Calculated properties

r2SCAN shifted to the HSE06 gap gives Ba₅(PO₄)₃Br (barium bromide phosphate) [No. 176] an onset of direct absorption at 1 per μm of 6.99 eV, a calculated onset above band gap of 0.27 eV, an onset of direct absorption at 10 per μm of 7.33 eV, a direct absorption at 589 nm of 0.00 per μm and an efficiency of an ideal solar cell 0.5 μm thick by direct absorption of 0.0 %. r2SCAN+U shifted to the HSE06 gap gives CrNbO₄ (chromium orthoniobate) [No. 12] an onset of direct absorption at 1 per μm of 4.40 eV, a calculated onset above band gap of 0.12 eV, an onset of direct absorption at 10 per μm of 4.79 eV, a direct absorption at 589 nm of 0.00 per μm and an efficiency of an ideal solar cell 0.5 μm thick by direct absorption of 0.0 %. r2SCAN+U shifted to the HSE06 gap gives Ba₂CrO₄ [No. 62] an onset of direct absorption at 1 per μm of 3.52 eV, a calculated onset above band gap of 0.25 eV, an onset of direct absorption at 10 per μm of 3.74 eV, a direct absorption at 589 nm of 0.00 per μm and an efficiency of an ideal solar cell 0.5 μm thick by direct absorption of 1.4 %. r2SCAN+rVV10 shifted to the HSE06 gap gives C4H12O3Si [P21/c] an onset of direct absorption at 1 per μm of 7.05 eV, a calculated onset above band gap of 0.39 eV, an onset of direct absorption at 10 per μm of 7.89 eV, a direct absorption at 589 nm of 0.00 per μm and an efficiency of an ideal solar cell 0.5 μm thick by direct absorption of 0.0 %. r2SCAN+rVV10 shifted to the HSE06 gap gives Zn₂(BO₃)(OH)·H₂O [No. 1] an onset of direct absorption at 1 per μm of 5.60 eV, a calculated onset above band gap of 0.41 eV, an onset of direct absorption at 10 per μm of 6.76 eV, a direct absorption at 589 nm of 0.00 per μm and an efficiency of an ideal solar cell 0.5 μm thick by direct absorption of 0.0 %. r2SCAN+rVV10 shifted to the HSE06 gap predicts that HfSnF₆ [No. 13] has an onset of direct absorption at 1 per μm of 5.19 eV, a calculated onset above band gap of 0.00 eV, an onset of direct absorption at 10 per μm of 5.42 eV, a direct absorption at 589 nm of 0.00 per μm and an efficiency of an ideal solar cell 0.5 μm thick by direct absorption of 0.0 %. r2SCAN shifted to the HSE06 gap predicts that B₃AsO₆ [No. 5] has an onset of direct absorption at 1 per μm of 6.47 eV, a calculated onset above band gap of 0.32 eV, an onset of direct absorption at 10 per μm of 6.57 eV, a direct absorption at 589 nm of 0.00 per μm and an efficiency of an ideal solar cell 0.5 μm thick by direct absorption of 0.0 %. r2SCAN+rVV10 shifted to the HSE06 gap gives C₆H₈FeN₈O₂S₂ [No. 15] an onset of direct absorption at 1 per μm of 3.88 eV, a calculated onset above band gap of 0.74 eV, an onset of direct absorption at 10 per μm of 5.31 eV, a direct absorption at 589 nm of 0.00 per μm and an efficiency of an ideal solar cell 0.5 μm thick by direct absorption of 0.6 %. r2SCAN shifted to the HSE06 gap gives CaSnV2O8 [C2/m] an onset of direct absorption at 1 per μm of 5.07 eV, a calculated onset above band gap of 0.41 eV, an onset of direct absorption at 10 per μm of 5.19 eV, a direct absorption at 589 nm of 0.00 per μm and an efficiency of an ideal solar cell 0.5 μm thick by direct absorption of 0.0 %. r2SCAN+U shifted to the HSE06 gap gives HfVF6 [C2/m] an onset of direct absorption at 1 per μm of 4.23 eV, a calculated onset above band gap of 0.23 eV, an onset of direct absorption at 10 per μm of 4.28 eV, a direct absorption at 589 nm of 0.00 per μm and an efficiency of an ideal solar cell 0.5 μm thick by direct absorption of 0.0 %. r2SCAN+rVV10 shifted to the HSE06 gap gives TlLaSiSe4 [P21] an onset of direct absorption at 1 per μm of 3.06 eV, a calculated onset above band gap of 0.30 eV, an onset of direct absorption at 10 per μm of 3.56 eV, a direct absorption at 589 nm of 0.00 per μm and an efficiency of an ideal solar cell 0.5 μm thick by direct absorption of 3.9 %. r2SCAN+rVV10 shifted to the HSE06 gap gives PbIn₂SnCl₆ [No. 146] an onset of direct absorption at 1 per μm of 3.57 eV, a calculated onset above band gap of 0.12 eV, an onset of direct absorption at 10 per μm of 3.66 eV, a direct absorption at 589 nm of 0.00 per μm and an efficiency of an ideal solar cell 0.5 μm thick by direct absorption of 1.0 %. r2SCAN shifted to the HSE06 gap predicts that Fr₂NiH₄ [No. 136] has an onset of direct absorption at 1 per μm of 3.61 eV, a calculated onset above band gap of 0.15 eV, an onset of direct absorption at 10 per μm of 3.67 eV, a direct absorption at 589 nm of 0.00 per μm and an efficiency of an ideal solar cell 0.5 μm thick by direct absorption of 0.9 %. r2SCAN shifted to the HSE06 gap predicts that K2CuPt2O6 [C2/m] has an onset of direct absorption at 1 per μm of 3.44 eV, a calculated onset above band gap of 0.04 eV, an onset of direct absorption at 10 per μm of 4.32 eV, a direct absorption at 589 nm of 0.00 per μm and an efficiency of an ideal solar cell 0.5 μm thick by direct absorption of 0.3 %. r2SCAN+rVV10 shifted to the HSE06 gap predicts that (NH₄)₃Zr₂(SO₄)F₉·2H₂O [No. 12] has an onset of direct absorption at 1 per μm of 7.62 eV, a calculated onset above band gap of 1.30 eV, an onset of direct absorption at 10 per μm of 8.89 eV, a direct absorption at 589 nm of 0.00 per μm and an efficiency of an ideal solar cell 0.5 μm thick by direct absorption of 0.0 %. r2SCAN+rVV10 shifted to the HSE06 gap predicts that Cs4H2IBr [P2/m] has an onset of direct absorption at 1 per μm of 4.16 eV, a calculated onset above band gap of 0.22 eV, an onset of direct absorption at 10 per μm of 4.52 eV, a direct absorption at 589 nm of 0.00 per μm and an efficiency of an ideal solar cell 0.5 μm thick by direct absorption of 0.0 %. r2SCAN+U shifted to the HSE06 gap predicts that Mg₁₄FeVO₁₆ [No. 47] has an onset of direct absorption at 1 per μm of 3.27 eV, a calculated onset above band gap of 0.06 eV, an onset of direct absorption at 10 per μm of 3.30 eV, a direct absorption at 589 nm of 0.00 per μm and an efficiency of an ideal solar cell 0.5 μm thick by direct absorption of 1.2 %. r2SCAN+rVV10 shifted to the HSE06 gap predicts that Mg₂ZnCl₆ [No. 162] has an onset of direct absorption at 1 per μm of 6.35 eV, a calculated onset above band gap of 0.09 eV, an onset of direct absorption at 10 per μm of 6.75 eV, a direct absorption at 589 nm of 0.00 per μm and an efficiency of an ideal solar cell 0.5 μm thick by direct absorption of 0.0 %. r2SCAN shifted to the HSE06 gap predicts that CdAl2Se2S2 [C2] has an onset of direct absorption at 1 per μm of 3.52 eV, a calculated onset above band gap of 0.18 eV, an onset of direct absorption at 10 per μm of 4.37 eV, a direct absorption at 589 nm of 0.00 per μm and an efficiency of an ideal solar cell 0.5 μm thick by direct absorption of 1.2 %. r2SCAN+U shifted to the HSE06 gap gives Ca₄ZnFe₃Si₈O₂₄ [No. 3] an onset of direct absorption at 1 per μm of 3.71 eV, a calculated onset above band gap of 0.21 eV, an onset of direct absorption at 10 per μm of 6.60 eV, a direct absorption at 589 nm of 0.00 per μm and an efficiency of an ideal solar cell 0.5 μm thick by direct absorption of 0.2 %. r2SCAN shifted to the HSE06 gap predicts that LiInP₂O₇ (lithium indium pyrophosphate) [No. 4] has an onset of direct absorption at 1 per μm of 6.94 eV, a calculated onset above band gap of 0.73 eV, an onset of direct absorption at 10 per μm of 7.62 eV, a direct absorption at 589 nm of 0.00 per μm and an efficiency of an ideal solar cell 0.5 μm thick by direct absorption of 0.0 %. r2SCAN shifted to the HSE06 gap gives AgBiW2O8 [C2/m] an onset of direct absorption at 1 per μm of 4.05 eV, a calculated onset above band gap of 0.14 eV, an onset of direct absorption at 10 per μm of 4.50 eV, a direct absorption at 589 nm of 0.00 per μm and an efficiency of an ideal solar cell 0.5 μm thick by direct absorption of 0.0 %. r2SCAN+rVV10 shifted to the HSE06 gap predicts that C4H14B5NO11 [P-1] has an onset of direct absorption at 1 per μm of 7.39 eV, a calculated onset above band gap of 0.36 eV, an onset of direct absorption at 10 per μm of 9.11 eV, a direct absorption at 589 nm of 0.00 per μm and an efficiency of an ideal solar cell 0.5 μm thick by direct absorption of 0.0 %. r2SCAN shifted to the HSE06 gap predicts that K₃AgO₂ [No. 72] has an onset of direct absorption at 1 per μm of 3.80 eV, a calculated onset above band gap of 0.69 eV, an onset of direct absorption at 10 per μm of 4.34 eV, a direct absorption at 589 nm of 0.00 per μm and an efficiency of an ideal solar cell 0.5 μm thick by direct absorption of 0.7 %.